Computed values

crystal	system	functional	shortest Sc–C interatomic distance [Å]	shortest Sc–Cl interatomic distance [Å]
gaseous Sc(tBu)Cl2⁺	doublet, rearranged, cation of: (tert-butyl)dichloroscandium	ωB97X-D3(BJ)	2.321	2.225